Computed values

Calculations on In₂Al₅Sb₇ (I4̄m2) with AM05 (remark: doubtful: it includes the strain energy of another functional's geometry) yield a formation energy per atom of -0.08 eV/atom.
Calculations on ordered Sn₀.₅Ge₀.₅ (P4/nmm) with r2SCAN (remark: doubtful: it includes the strain energy of another functional's geometry) yield a formation energy per atom of 0.40 eV/atom.
Calculations on SrCu₂Cd (R3̄m) with r2SCAN yield a formation energy per atom of -0.10 eV/atom.
With LDA, we obtain for TaVAsP (Imm2) a formation energy per atom of -0.79 eV/atom.